DFT results

Hf7WO16 (P1) by r2SCAN0 -> ΔHf -3.62 eV atom⁻¹
NaRhBi (P4/nmm) by DFT-r2SCAN -> ΔHf -0.29 eV atom⁻¹
Zr2GaSi (Amm2) by DFT-r2SCAN -> ΔHf -0.88 eV atom⁻¹
Sc2SbS (Pnma) by DFT-r2SCAN -> ΔHf -1.63 eV atom⁻¹
ilmenite-type ZnSnO3 (R-3) by DFT-r2SCAN -> ΔHf -1.72 eV atom⁻¹
GdAgTe2 (P-42_1m) by r2SCAN+rVV10 -> ΔHf -1.06 eV atom⁻¹
BaGa2GeS6 (P1) by DFT-r2SCAN -> ΔHf -1.11 eV atom⁻¹
Au8SbO4(AsO4)7 (C2) by DFT-r2SCAN -> ΔHf -0.78 eV atom⁻¹
Li4Cu3Mn5O16 (Cm) by DFT-r2SCAN -> ΔHf -1.75 eV atom⁻¹
rocksalt GeTe by r2SCANh -> ΔHf 0.02 eV atom⁻¹; vs observed: GeTe (R3m): formation enthalpy = -7.8 kcal/mol (298 K)
Ti4WIr3 (Im-3m) by DFT-r2SCAN -> ΔHf -0.79 eV atom⁻¹
hexagonal HfB2 by DFT-r2SCAN -> ΔHf -1.09 eV atom⁻¹; vs observed: formation enthalpy = -80 kcal/mol (298 K)